DFT results

Si(111) capped by a monolayer of F, one on each topmost Si, etch step (*Si)3Si• + COF2(g) → (*Si)3SiF + COF(g) (the dangling bond taking F from COF2), 1.15 nm² cell
functional: rev-vdW-DF2//r2SCAN+rVV10
remark: not checked against measurements
adsorption energy before reaction (negative if bound): -0.23 eV
overall reaction energy, separated reactants to separated products: -0.40 eV
energy of the adsorbed product state with respect to the separated reactants: -0.51 eV
energy change on desorption of the gaseous product: 0.11 eV

silanol-terminated SiO<sub>2</sub>(101) in the α-cristobalite structure, α<sub>OH</sub> = 4.9 OH/nm² (single silanols only), reaction O-SiCl3* + H → O-SiCl2* + HCl (ligand's removal by a hydrogen atom; following O-H* + SiCl4 → O-SiCl3* + HCl; the grafted Si is bonded to one O of the surface), 1.63 nm² cell
functional: HSE06-D3(BJ)//r2SCAN+rVV10
remark: not checked against measurements
adsorption energy before reaction (negative if bound): -0.05 eV
reaction energy ΔE, separated reactants → separated products: 0.31 eV
pre-desorption reaction energy, from separated reactants to adsorbed products: -0.02 eV
ΔE<sub>des</sub> of the gaseous product: 0.33 eV